DFT results

When a substitutional Cu impurity at the Ag site in tetragonal AgInS₂ (1 of 8 replaced) is calculated with PBEsol, the energy of substitution is -0.2 eV.
We ran PBEsol on Mg₈AuAl₂(001) (Immm) (d_slab = 21.4 Å) and found that its work function is 3.9 eV.
We ran PET-OMAD-S+D3(BJ) (machine-learned potential) on TiWO₄ (C2/m) and found that its volume per atom is 12 Å³ per atom.
When a sheet of La2GeI2 (P-3m1) (2 layers) is calculated with HSE06+D3(BJ), the calculated smallest valence-to-conduction band gap at the same k-point is 0.784 eV and the mh* (harmonic average over directions) is 0.618 m_e.